Calculated properties

Compound  Symmetry  Method  Scattering efficiency S of the strongest band at Raman shifts above 50 cm⁻¹ [10⁻⁹ per cm and steradian]  Differential Raman cross-section per unit volume summed over all non-LO lines above 50 cm⁻¹ [10⁻⁹ per cm and steradian]  Fraction of the total integrated Raman intensity in the strongest peak [%]  Maximum zone-center phonon frequency without the nonanalytic correction [cm-1]
RaBaNi$_2$O$_6$  P-6m2  r2SCAN  1167.6  3340.4  35  644